Calculated properties

formula & system & method & remark & segregation energy from a substitutional site in bulk RuAl (negative if bound) (most stable site) [eV] \\
\hline
Ta_Ru at the Σ5 (310)[001] STGB of CsCl-type RuAl & one impurity atom per 0.84 nm² & RPBE & not checked against measurements & -1.31 \\